DFT results

Q: What does r2SCAN+rVV10 give for tetrakis(dimethylamido)hafnium adsorbed on a full inhibitor layer of pivalic acid (bound by tBuCOOH + OH* → C5H9O2* + H2O; 2.8 per nm²) on a-SiO2 with an OH site density of 4.1 sites/nm² (1.45 nm² periodic slab model) (remark: not checked against measurements; one patch of a glass that a learned potential made; the slab has a lower form)?
A: The molecular adsorption energy (negative if bound) is -0.73 eV.

Q: What does optB88-vdW//r2SCAN+rVV10 give for tetrakis(dimethylamido)hafnium adsorbed on a full inhibitor layer of trichloro(propyl)silane (bound by Si(nPr)Cl3 + H* → SiC3H7Cl2* + HCl; 2.5 per nm²), less one molecule per cell, on a-HfO2 with an OH site density of 6.7 sites/nm² (1.19 nm² periodic slab model) (remark: not checked against measurements; one patch of a glass that a learned potential made)?
A: The molecular adsorption energy (negative if bound) is -1.28 eV.

Q: What does optB88-vdW//r2SCAN+rVV10 give for bis(ethylcyclopentadienyl)ruthenium adsorbed on clean a-Al2O3 surface (1.11 nm² periodic slab model) (remark: not checked against measurements; includes a rearrangement of the surface; one patch of a glass that a learned potential made)?
A: The molecular adsorption energy (negative if bound) is -1.87 eV.

Task: estimate the r2SCAN+rVV10 result for RuO4 adsorbed on a full inhibitor layer of methanesulfonic acid (bound by MeSO3H + NH2* → CH3SO3* + NH3; 3.4 per nm²), less one molecule per cell, on amorphous Si3N4 film surface with NH2 and NH site densities of 4.3 and 4.3 nm⁻², respectively (1.16 nm² periodic slab model) (remark: not checked against measurements; one patch of a glass that a learned potential made; the slab has a lower form).
Answer: molecular adsorption energy (negative if bound) -0.72 eV